First-principles data

baddeleyite-type HfO2, lanthanum–zirconium complex (La_{Hf}–Zr_{Hf}), net magnetization 2 μB (q = +1), 1 μB (q = 0) by DD-r2SCAN (remark: such values missed their lab check) -> effective phonon energy (charge +1, along the +1/0 configuration coordinate) 35 meV, relaxation energy (charge 0, from the geometry of charge +1) 1.49 eV, Huang Rhys factor (charge 0, from the geometry of charge +1) 37, effective phonon energy (charge 0, along the +1/0 configuration coordinate) 36 meV, emission width at 0 K (electron capture at charge +1) 0.66 eV
Si0.5Ge0.5(100)-2×1 with one H saturating the dangling bond of each dimer atom, etch step (*Si)GeH3 + *Ge-H → *Si + *Ge + GeH4(g) (GeH4 leaving, with a neighbour's H; once the site has reacted with 2 H2), at the germanium atom originally bound to hydrogen at 1.53, 1.53 and 1.54 Å and to silicon at 2.40 Å, with the 2.40 Å bond being cleaved, 1.22 nm² slab model by r2SCAN+rVV10 (remark: its k-points omit Γ, so the gap may be too wide; may include the relief of strain in an etched pit; one random arrangement of the alloy) -> highest occupied level of the slab (after the step, with any gaseous product gone, relative to vacuum) -5.17 eV, lowest unoccupied level of the slab (after the step, with any gaseous product gone, relative to vacuum) -4.46 eV
RuAl (Pm-3m), Ti-H pair (Ti on Al's site and interstitial H), CsCl type structure, 108-site supercell by RPBE on rescaled r2SCAN geometries (remark: not checked against measurements) -> binding energy (of the most stable configuration found, positive if they attract) 0.143 eV
non-crystalline In–Ga–Zn oxide with [In]:[Ga]:[Zn] = 3:2:1, Zn atom (bonded to 4 O; 3.70 Å from the defect) at an O vacancy holding two H (charge 0; as two H on metals; the missing O was bonded to 1 In, 1 Ga and 1 Zn; nearest metals Ga at 1.8 Å, Zn at 1.9 Å, In at 2.2 Å, Ga at 3.2 Å and Ga at 3.5 Å) by DFT (r2SCAN) (remark: such values missed their lab check; a learned potential made the glass) -> quadrupole coupling C_Q of ⁶⁷Zn -19.1 MHz, field-gradient asymmetry η 0.63